Computed values

Formula  System  Method  Remark  Result
gas-phase dissociative electron attachment e⁻ + InEt3 → InEt2 + C2H5⁻  -  PBE0-D3(BJ)//ωB97X-D3(BJ)  not checked against measurements  thermochemical threshold at 0 K 2.69 eV
elementary step SiBr2N(CH3)2* + * → N(CH3)2* + SiBr2* on Si-terminated TaSi2(10-12)  -  rev-vdW-DF2  -  length of the breaking N-Si bond in the transition state 2.76 angstrom; magnitude of the TS imaginary frequency with the slab atoms held fixed 135 cm⁻¹; Bader charge on the adsorbate in the transition state (net) -0.94 e; zero-point energy correction to the forward activation energy -0.05 eV
β-Si3N4(0001) with a mixed termination of Si-H at 6.0 nm⁻² and NH at 6.0 nm⁻²  aniline adsorbed, 1.50 nm² cell, gas at 10 Pa  transition-state theory on optB88-vdW//r2SCAN+rVV10  not checked against measurements  common logarithm of the fraction of sites occupied by the intact molecule at equilibrium at 250 °C, disregarding reactions -6.4
layered Al-doped Pca2₁ HfO2, Al on 12.5% of cation sites filling adjacent cation planes ⊥ b in turn, with compensating vacancies on 3.12% of O sites  stress-free, Hf28Al4O62 cell, uniform polarization reversal through the tetragonal structure  r2SCAN+rVV10  the tetragonal structure is distorted  mean anion displacement relative to the cations 0.454 angstrom; average dynamical charge per anion along the switching path -1.95 e